Calculated properties

| Compound | Space group | Case | Theory | Remark | Result |
|---|---|---|---|---|---|
| hexagonal Zr3CuAl3Si2 | P-62m, hexagonal | - | GGA-PBEsol | doubtful: the average over energy may be far from the value at the Fermi level itself, and can even change the other way | density of states N(E) averaged over approximately E_F ± 0.2 eV 0.386 states/eV per atom |
| VP4 | C2/c | -1.6% biaxial strain in the (100) plane | r2SCAN+rVV10 | - | density of states N(E) averaged over approximately E_F ± 0.2 eV 0.430 states/eV per atom |
| HfRu2Ga | P4/mmm | - | PBEsol+SOC | - | density of states N(E) averaged over approximately E_F ± 0.2 eV 0.590 states/eV per atom |
| rhombohedral CuSnSbTe | R3m, rhombohedral | - | MS-PBEl | - | density of states N(E) averaged over approximately E_F ± 0.2 eV 0.144 states/eV per atom |
| trigonal Fe2Zn3 | P-3m1, trigonal | - | GGA-PBEsol | - | density of states N(E) averaged over approximately E_F ± 0.2 eV 0.729 states/eV per atom; spin polarization around the Fermi energy -38.35 %; elastic constant C11 162.6 GPa; elastic constant C12 119.3 GPa; elastic constant C13 40.36 GPa; elastic constant C33 240.5 GPa |
| VSe | P63/mmc | -2.4% biaxial strain in the (0001) plane | GGA-PBEsol | not the ground state | density of states N(E) averaged over approximately E_F ± 0.2 eV 1.200 states/eV per atom; average Fermi velocity 2.229 10⁵ m/s; spin polarization around the Fermi energy 41.90 %; maximum local spin moment 1.660 μB; strain energy per atom 4.480 meV/atom; average in-plane normal stress (+ tensile, − compressive) -1.567 GPa |
| PdAu2In | P4/mmm | - | HSE | - | density of states N(E) averaged over approximately E_F ± 0.2 eV 0.346 states/eV per atom; average Fermi velocity 8.664 10⁵ m/s |
| monoclinic HfTiSe4 | P2/m, monoclinic | +2% biaxial strain in the (100) plane, other dimensions held | rVV10 | - | density of states N(E) averaged over approximately E_F ± 0.2 eV 0.219 states/eV per atom; strain energy per atom 7.452 meV/atom; average in-plane normal stress (+ tensile, − compressive) 2.433 GPa |